Calculated properties

[ωB97X-D3(BJ)] gaseous HCS⁺, singlet, cation of: thioformyl radical: Hirshfeld charge of the carbon atom = 0.23 e, Hirshfeld charge of the sulfur atom = 0.57 e, Hirshfeld charge of the hydrogen atom = 0.20 e
[ωB97X-D3(BJ)] gaseous CHBr, name: bromomethylene (remark: a ground state's spin is unsure): Hirshfeld charge of the carbon atom = -0.10 e, Hirshfeld charge of the hydrogen atom = 0.05 e, Hirshfeld charge of the bromine atom = 0.05 e
[ωB97X-D3(BJ)] gaseous CHF2I, name: difluoroiodomethane: Hirshfeld charge of the carbon atom = 0.10 e, Hirshfeld charge of the hydrogen atom = 0.07 e, net charge on each F atom from Hirshfeld population analysis = -0.09 e, Hirshfeld charge of the iodine atom = 0.00 e
[ωB97X-D3(BJ)] gaseous CH2Cl⁺, singlet, cation of: chloromethyl radical: Hirshfeld charge of the carbon atom = 0.27 e, net charge on each H atom from Hirshfeld population analysis = 0.16 e, Hirshfeld charge of the chlorine atom = 0.42 e
[ωB97X-D3(BJ)] gaseous CClI⁺, doublet, cation of: chloroiodomethylene: Hirshfeld charge of the carbon atom = 0.10 e, Hirshfeld charge of the chlorine atom = 0.36 e, Hirshfeld charge of the iodine atom = 0.55 e, Hirshfeld spin population on the C atom = 0.61, Hirshfeld spin population on the Cl atom = 0.19, Hirshfeld spin population on the I atom = 0.20
[ωB97X-D3(BJ)] gaseous CH2Cl⁻, singlet, anion of: chloromethyl radical: Hirshfeld charge of the carbon atom = -0.53 e, net charge on each H atom from Hirshfeld population analysis = -0.05 e, Hirshfeld charge of the chlorine atom = -0.38 e
[ωB97X-D3(BJ)] gaseous CF3Cl, name: chlorotrifluoromethane: Hirshfeld charge of the carbon atom = 0.23 e, net charge on each F atom from Hirshfeld population analysis = -0.07 e, Hirshfeld charge of the chlorine atom = -0.01 e
[ωB97X-D3(BJ)] gaseous CO2⁺, doublet, cation of: carbon dioxide: Hirshfeld charge of the carbon atom = 0.58 e, net charge on each O atom from Hirshfeld population analysis = 0.21 e, Hirshfeld spin population on the C atom = -0.07, Hirshfeld spin population on each O atom = 0.53
[ωB97X-D3(BJ)] gaseous CCl2I⁺, singlet, cation of: dichloroiodomethyl radical: Hirshfeld charge of the carbon atom = 0.08 e, net charge on each Cl atom from Hirshfeld population analysis = 0.25 e, Hirshfeld charge of the iodine atom = 0.41 e
[ωB97X-D3(BJ)] gaseous CF2BrI⁻, doublet, anion of: bromodifluoroiodomethane: Hirshfeld charge of the carbon atom = 0.01 e, net charge on each F atom from Hirshfeld population analysis = -0.12 e, Hirshfeld charge of the bromine atom = -0.23 e, Hirshfeld charge of the iodine atom = -0.55 e, Hirshfeld spin population on the C atom = 0.38, Hirshfeld spin population on each F atom = 0.03
[ωB97X-D3(BJ)] gaseous COBr2, name: carbonyl bromide: Hirshfeld charge of the carbon atom = 0.13 e, Hirshfeld charge of the oxygen atom = -0.19 e, net charge on each Br atom from Hirshfeld population analysis = 0.03 e
[ωB97X-D3(BJ)] gaseous CHF2, name: difluoromethyl radical: Hirshfeld charge of the carbon atom = 0.09 e, Hirshfeld charge of the hydrogen atom = 0.07 e, net charge on each F atom from Hirshfeld population analysis = -0.08 e, Hirshfeld spin population on the C atom = 0.71, Hirshfeld spin population on the H atom = 0.06, Hirshfeld spin population on each F atom = 0.12
[ωB97X-D3(BJ)] gaseous CHFBr2, name: dibromofluoromethane: Hirshfeld charge of the carbon atom = 0.04 e, Hirshfeld charge of the hydrogen atom = 0.07 e, Hirshfeld charge of the fluorine atom = -0.08 e, net charge on each Br atom from Hirshfeld population analysis = -0.02 e
[ωB97X-D3(BJ)] gaseous CCl2BrI, name: bromodichloroiodomethane: Hirshfeld charge of the carbon atom = -0.02 e, net charge on each Cl atom from Hirshfeld population analysis = -0.01 e, Hirshfeld charge of the bromine atom = 0.00 e, Hirshfeld charge of the iodine atom = 0.04 e
[ωB97X-D3(BJ)] gaseous CH3I⁻, doublet, in loosely held pieces, anion of: iodomethane: Hirshfeld charge of the carbon atom = -0.17 e, net charge on each H atom from Hirshfeld population analysis = 0.03 e, Hirshfeld charge of the iodine atom = -0.91 e, Hirshfeld spin population on the C atom = 0.84, Hirshfeld spin population on each H atom = 0.05, Hirshfeld spin population on the I atom = 0.00
[ωB97X-D3(BJ)] gaseous CHClBr2⁺, doublet, rearranged, cation of: dibromochloromethane: Hirshfeld charge of the carbon atom = 0.02 e, Hirshfeld charge of the hydrogen atom = 0.11 e, Hirshfeld charge of the chlorine atom = 0.13 e, net charge on each Br atom from Hirshfeld population analysis = 0.37 e, Hirshfeld spin population on the C atom = 0.02, Hirshfeld spin population on the H atom = 0.00
[ωB97X-D3(BJ)] gaseous CHClBrI⁺, doublet, rearranged, cation of: bromochloroiodomethane: Hirshfeld charge of the carbon atom = -0.01 e, Hirshfeld charge of the hydrogen atom = 0.10 e, Hirshfeld charge of the chlorine atom = 0.11 e, Hirshfeld charge of the bromine atom = 0.28 e, Hirshfeld charge of the iodine atom = 0.52 e, Hirshfeld spin population on the C atom = 0.02
[ωB97X-D3(BJ)] gaseous CF2ClI, name: chlorodifluoroiodomethane: Hirshfeld charge of the carbon atom = 0.12 e, net charge on each F atom from Hirshfeld population analysis = -0.07 e, Hirshfeld charge of the chlorine atom = -0.02 e, Hirshfeld charge of the iodine atom = 0.04 e